amorphous InGaZnO_x (In/Ga/Zn molar ratio 2/3/1), O atom (bonded to 2 In and 1 Ga at 1.84 to 2.20 Å), pristine, quenched model 5 by r²SCAN (remark: such values missed their lab check; a learned potential made the glass) => C_Q(¹⁷O) 5.16 MHz, quadrupolar asymmetry parameter ηQ 0.14
amorphous GaZnO_x (Ga/Zn = 2/1), O atom (neighbours Ga at 1.92 Å (which has 5 O), Ga at 1.94 Å (3 O), Zn at 2.02 Å (4 O), Zn at 2.05 Å (4 O); 2.94 Å from the defect) at an O vacancy holding one H (charge +1; as H on metal; the missing O was bonded to 2 Ga and 2 Zn; nearest metals Ga at 2.2 Å, Zn at 2.4 Å, Ga at 2.4 Å, Zn at 2.6 Å and Ga at 3.5 Å) by HSE06 on r2SCAN geometries (remark: such values missed their lab check; a learned potential made the glass) => C_Q(¹⁷O) -3.00 MHz, quadrupolar asymmetry parameter ηQ 0.36
amorphous InGaZnO_x (In/Ga/Zn molar ratio 2/1/2), O atom (bonded to 2 In and 1 Zn at 1.93 to 2.19 Å), pristine, quenched model 5 by r²SCAN (remark: such values missed their lab check; a learned potential made the glass) => C_Q(¹⁷O) 5.43 MHz, quadrupolar asymmetry parameter ηQ 0.19
amorphous InGaZnO_x (In/Ga/Zn molar ratio 2/1/3), O atom (bonded to 3 In and 1 Zn; 3.76 Å from the defect) (the higher in coupling of 2 such) at interstitial H (charge -1; as a hydroxyl; nearest metals Zn at 2.3 Å, Zn at 2.4 Å, Ga at 2.7 Å, Zn at 2.9 Å and Ga at 3.0 Å) by LAK on r2SCAN geometries (remark: such values missed their lab check; a learned potential made the glass; it may ionize in a larger cell; metals trap two of the electrons, and in HSE06 such forms are almost never as stable as charge +1) => C_Q(¹⁷O) 2.21 MHz
amorphous InGaO_x (In/Ga = 1/2), O atom (bonded to 1 In and 2 Ga; 3.90 Å from the defect) at interstitial H (charge +1; as a hydroxyl; nearest metals Ga at 2.2 Å, Ga at 2.4 Å, Ga at 2.7 Å, Ga at 2.7 Å and Ga at 2.8 Å) by r²SCAN (remark: such values missed their lab check; a learned potential made the glass; includes a lasting rearrangement of the glass) => C_Q(¹⁷O) 5.58 MHz, quadrupolar asymmetry parameter ηQ 0.49
amorphous InZnO_x (In/Zn = 1/3), O atom (bonded to 1 In and 3 Zn; 2.56 Å from the defect) at an O vacancy holding one H (charge -1; as H on metal; the missing O was bonded to 1 In and 3 Zn; nearest metals Zn at 1.5 Å, Zn at 1.9 Å, In at 2.2 Å, Zn at 2.7 Å and Zn at 2.9 Å) by HSE06 on r2SCAN geometries (remark: such values missed their lab check; a learned potential made the glass; it may ionize in a larger cell; metals trap two of the electrons, and in HSE06 such forms are almost never as stable as charge +1) => C_Q(¹⁷O) 2.11 MHz
amorphous InGaO_x (In/Ga = 2/1), O atom (bonded to 4 In; 3.77 Å from the defect) at an O vacancy (charge 0; the missing O was bonded to 3 In and 1 Ga; nearest metals In at 2.0 Å, In at 2.1 Å, In at 2.1 Å, Ga at 2.3 Å and Ga at 4.0 Å) by r²SCAN (remark: such values missed their lab check; a learned potential made the glass; it may ionize in a larger cell) => C_Q(¹⁷O) -1.93 MHz, quadrupolar asymmetry parameter ηQ 0.80
amorphous In-Ga-Zn oxide (In:Ga:Zn = 1:4:1), O atom (bonded to 1 In and 2 Ga; 2.80 Å from the defect) at an O vacancy holding two H (charge 0; as two H on metals; the missing O was bonded to 1 In, 1 Ga and 1 Zn; nearest metals Ga at 1.7 Å, Zn at 2.1 Å, In at 2.3 Å, Ga at 3.3 Å and Ga at 3.7 Å) by LAK on r2SCAN geometries (remark: such values missed their lab check; a learned potential made the glass) => C_Q(¹⁷O) 4.62 MHz
amorphous InGaZnO_x (In/Ga/Zn molar ratio 3/2/1), O atom (bonded to 2 In and 2 Ga; 3.11 Å from the defect) at an O vacancy holding one H (charge -1; as H on metal; the missing O was bonded to 1 In, 1 Ga and 1 Zn; nearest metals Zn at 1.9 Å, Ga at 1.9 Å, In at 2.2 Å, Ga at 3.2 Å and In at 3.7 Å) by LAK on r2SCAN geometries (remark: such values missed their lab check; a learned potential made the glass; metals trap two of the electrons, and in HSE06 such forms are almost never as stable as charge +1) => C_Q(¹⁷O) 1.98 MHz
amorphous InGaZnO_x (In/Ga/Zn molar ratio 1/2/1), O atom (bonded to 2 In and 2 Zn; 3.66 Å from the defect) at an O vacancy (charge +2; the missing O was bonded to 2 Ga and 1 Zn; nearest metals Zn at 2.1 Å, Ga at 2.3 Å, Ga at 2.9 Å, Ga at 3.0 Å and Zn at 3.7 Å) by HSE06 on r2SCAN geometries (remark: such values missed their lab check; a learned potential made the glass) => C_Q(¹⁷O) -4.22 MHz
amorphous InGaZnO_x (In/Ga/Zn molar ratio 3/1/1), O atom (bonded to 4 In at 2.07 to 2.28 Å), pristine, quenched model 8 by r²SCAN (remark: such values missed their lab check; a learned potential made the glass) => C_Q(¹⁷O) -2.86 MHz, quadrupolar asymmetry parameter ηQ 0.53
amorphous InGaZnO_x (In/Ga/Zn molar ratio 1/3/6), O atom (bonded to 1 Ga and 3 Zn at 1.86 to 2.11 Å), pristine, quenched model 8 by r²SCAN (remark: such values missed their lab check; a learned potential made the glass) => C_Q(¹⁷O) -2.23 MHz, quadrupolar asymmetry parameter ηQ 0.17
amorphous Ga2O3, O atom (bonded to 3 Ga at 1.85 to 2.02 Å), defect-free, quenched sample 5 by HSE06 on r2SCAN geometries (remark: such values missed their lab check; a learned potential made the glass) => C_Q(¹⁷O) 6.21 MHz
amorphous InGaO_x (In/Ga = 1/5), O atom (bonded to 1 In and 2 Ga; 3.23 Å from the defect) at an O vacancy (charge 0; the missing O was bonded to 2 In and 2 Ga; nearest metals Ga at 1.0 Å, Ga at 2.2 Å, In at 2.2 Å, In at 2.8 Å and Ga at 3.2 Å) by r²SCAN (remark: such values missed their lab check; a learned potential made the glass) => C_Q(¹⁷O) 5.71 MHz, quadrupolar asymmetry parameter ηQ 0.24
amorphous InGaZnO_x (In/Ga/Zn molar ratio 1/1/2), O atom (neighbours Ga at 1.88 Å (which has 5 O), In at 2.04 Å (5 O), In at 2.18 Å (4 O); 3.87 Å from the defect) at an O vacancy with one H 3.1 Å away (charge -1; as H on metal; the missing O was bonded to 1 In, 1 Ga and 2 Zn; the metals nearest to the vacant site are In at 1.7 Å, In at 2.1 Å, Zn at 2.2 Å, Ga at 2.7 Å and Zn at 3.2 Å) by LAK on r2SCAN geometries (remark: such values missed their lab check; a learned potential made the glass; metals trap two of the electrons, and in HSE06 such forms are almost never as stable as charge +1; includes a lasting rearrangement of the glass) => C_Q(¹⁷O) 3.14 MHz, quadrupolar asymmetry parameter ηQ 0.61
amorphous InGaZnO_x (In/Ga/Zn molar ratio 4/1/1), O atom (bonded to 3 In; 3.90 Å from the defect) at an O vacancy holding one H (charge -1; as H on metal; the missing O was bonded to 4 In; nearest metals In at 1.8 Å, In at 2.1 Å, In at 2.5 Å, In at 2.5 Å and Ga at 3.4 Å) by HSE06 on r2SCAN geometries (remark: such values missed their lab check; a learned potential made the glass; it may ionize in a larger cell; metals trap two of the electrons, and in HSE06 such forms are almost never as stable as charge +1) => C_Q(¹⁷O) 4.96 MHz
amorphous InGaO_x (In/Ga = 3/1), O atom (neighbours Ga at 1.85 Å (which has 5 O), In at 2.05 Å (5 O), In at 2.12 Å (5 O); 2.39 Å from the defect) at an O vacancy (charge +2; the missing O was bonded to 3 In and 1 Ga; nearest metals In at 2.2 Å, Ga at 2.2 Å, In at 2.3 Å, In at 2.5 Å and In at 3.3 Å) by LAK on r2SCAN geometries (remark: such values missed their lab check; a learned potential made the glass; the structure isn't a minimum in HSE06) => C_Q(¹⁷O) 4.16 MHz, quadrupolar asymmetry parameter ηQ 0.27
amorphous GaZnO_x (Ga/Zn = 5/1), O atom (bonded to 2 Ga and 2 Zn; 3.36 Å from the defect) at interstitial H (charge -1; as a hydroxyl; nearest metals Ga at 2.4 Å, Ga at 2.6 Å, Zn at 2.6 Å, Ga at 2.7 Å and Zn at 2.9 Å) by HSE06 on r2SCAN geometries (remark: such values missed their lab check; a learned potential made the glass; metals trap two of the electrons; includes a lasting rearrangement of the glass; the sign means little, as η is near 1) => C_Q(¹⁷O) -3.01 MHz
amorphous InZnO_x (In/Zn = 5/1), O atom (bonded to 4 In at 2.10 to 2.18 Å), pristine, quenched model 5 by HSE06 on r2SCAN geometries (remark: such values missed their lab check; a learned potential made the glass) => C_Q(¹⁷O) -2.25 MHz
amorphous InZnO_x (In/Zn = 1/2), O atom (bonded to 1 In and 3 Zn; 2.54 Å from the defect) at an O vacancy holding one H (charge -1; as H on metal; the missing O was bonded to 4 Zn; nearest metals Zn at 1.6 Å, Zn at 1.6 Å, Zn at 1.8 Å, Zn at 2.1 Å and Zn at 3.3 Å) by r²SCAN (remark: such values missed their lab check; a learned potential made the glass; it may ionize in a larger cell; metals trap two of the electrons, and in HSE06 such forms are almost never as stable as charge +1) => C_Q(¹⁷O) 2.09 MHz, quadrupolar asymmetry parameter ηQ 0.38
amorphous InGaZnO_x (In/Ga/Zn molar ratio 1/3/2), O atom (bonded to 1 In, 2 Ga and 1 Zn; 2.17 Å from the defect) at an O vacancy holding two H (charge +2; as one H on metal and a hydroxyl; the missing O was bonded to 2 Ga and 2 Zn; nearest metals Zn at 1.5 Å, Ga at 1.9 Å, Zn at 2.2 Å, Ga at 2.3 Å and Ga at 3.3 Å) by LAK on r2SCAN geometries (remark: such values missed their lab check; a learned potential made the glass) => C_Q(¹⁷O) 4.53 MHz
amorphous InGaO_x (In/Ga = 1/1), O atom (bonded to 1 In and 2 Ga; 2.92 Å from the defect) at interstitial H (charge +1; as a hydroxyl; nearest metals In at 2.5 Å, In at 2.6 Å, In at 2.7 Å, Ga at 2.8 Å and Ga at 2.8 Å) by LAK on r2SCAN geometries (remark: such values missed their lab check; a learned potential made the glass; includes a lasting rearrangement of the glass) => C_Q(¹⁷O) 5.69 MHz
amorphous InGaZnO_x (In/Ga/Zn molar ratio 4/2/3), O atom (bonded to 4 In; 2.92 Å from the defect) at an O vacancy (charge 0; the missing O was bonded to 2 In and 1 Zn; nearest metals In at 1.8 Å, Zn at 2.0 Å, In at 2.1 Å, In at 3.5 Å and Ga at 3.5 Å) by r²SCAN (remark: such values missed their lab check; a learned potential made the glass) => C_Q(¹⁷O) 1.97 MHz, quadrupolar asymmetry parameter ηQ 0.36
amorphous In-Ga-Zn oxide (In:Ga:Zn = 10:1:1), O atom (bonded to 3 In at 2.09 to 2.12 Å), defect-free, quenched sample 6 by HSE06 on r2SCAN geometries (remark: such values missed their lab check; a learned potential made the glass) => C_Q(¹⁷O) 5.26 MHz
amorphous In-Zn oxide (In:Zn = 2:1), O atom (bonded to 4 In at 2.13 to 2.40 Å), defect-free, quenched sample 7 by HSE06 on r2SCAN geometries (remark: such values missed their lab check; a learned potential made the glass) => C_Q(¹⁷O) 2.21 MHz
amorphous InGaZnO_x (In/Ga/Zn molar ratio 3/1/2), O atom (bonded to 2 In and 1 Ga; 3.12 Å from the defect) at an O vacancy with one H 4.4 Å away (charge -1; as H on metal; the missing O was bonded to 3 In; the metals nearest to the vacant site are In at 1.5 Å, In at 2.2 Å, Ga at 2.5 Å, In at 2.7 Å and In at 3.5 Å) by HSE06 on r2SCAN geometries (remark: such values missed their lab check; a learned potential made the glass; it may ionize in a larger cell; metals trap two of the electrons, and in HSE06 such forms are almost never as stable as charge +1; includes a lasting rearrangement of the glass) => C_Q(¹⁷O) 6.20 MHz
amorphous InGaZnO_x (In/Ga/Zn molar ratio 5/1/6), O atom (bonded to 1 In and 3 Zn; 2.86 Å from the defect) at an O vacancy (charge 0; the missing O was bonded to 2 In and 2 Zn; nearest metals In at 1.7 Å, Zn at 1.7 Å, In at 2.4 Å, Zn at 2.7 Å and Zn at 3.1 Å) by LAK on r2SCAN geometries (remark: such values missed their lab check; a learned potential made the glass; the sign means little, as η is near 1) => C_Q(¹⁷O) 2.69 MHz
InGaZnO4 in the amorphous phase, O atom (bonded to 2 In and 2 Zn; 3.71 Å from the defect) at an O vacancy with one H 2.7 Å away (charge -1; as H on metal; the missing O was bonded to 1 In and 2 Zn; the metals nearest to the vacant site are Zn at 1.2 Å, Zn at 1.8 Å, In at 2.3 Å, Ga at 2.9 Å and Ga at 2.9 Å) by HSE06 on r2SCAN geometries (remark: such values missed their lab check; a learned potential made the glass; metals trap two of the electrons, and in HSE06 such forms are almost never as stable as charge +1) => C_Q(¹⁷O) -3.34 MHz
amorphous GaZnO_x (Ga/Zn = 1/2), O atom (bonded to 1 Ga and 3 Zn; 2.85 Å from the defect) at interstitial H (charge +1; as a hydroxyl; nearest metals Ga at 2.2 Å, Ga at 2.4 Å, Zn at 2.5 Å, Zn at 2.7 Å and Zn at 2.9 Å) by r²SCAN (remark: such values missed their lab check; a learned potential made the glass; the sign means little, as η is near 1) => C_Q(¹⁷O) 1.80 MHz, quadrupolar asymmetry parameter ηQ 0.99
amorphous GaZnO_x (Ga/Zn = 1/1), O atom (bonded to 1 Ga and 2 Zn; 2.89 Å from the defect) at an O vacancy with one H 2.2 Å away (charge -1; as H on metal; the missing O was bonded to 2 Ga and 2 Zn; the metals nearest to the vacant site are Ga at 1.4 Å, Ga at 1.6 Å, Zn at 2.1 Å, Zn at 2.6 Å and Zn at 2.7 Å) by HSE06 on r2SCAN geometries (remark: such values missed their lab check; a learned potential made the glass; metals trap two of the electrons) => C_Q(¹⁷O) -4.41 MHz
amorphous InGaZnO_x (In/Ga/Zn molar ratio 5/1/3), O atom (bonded to 1 In and 3 Zn; 3.14 Å from the defect) at interstitial H (charge -1; as H on metal; nearest metals Zn at 1.7 Å, In at 1.9 Å, Zn at 2.5 Å, Ga at 2.9 Å and In at 3.2 Å) by HSE06 on r2SCAN geometries (remark: such values missed their lab check; a learned potential made the glass; usually not the lowest form at this charge) => C_Q(¹⁷O) 2.50 MHz
amorphous InZnO_x (In/Zn = 1/5), O atom (bonded to 1 In and 3 Zn at 1.93 to 2.29 Å) (the lower in coupling of 2 such), pristine, quenched model 3 by HSE06 on r2SCAN geometries (remark: such values missed their lab check; a learned potential made the glass; the sign means little, as η is near 1) => C_Q(¹⁷O) 2.30 MHz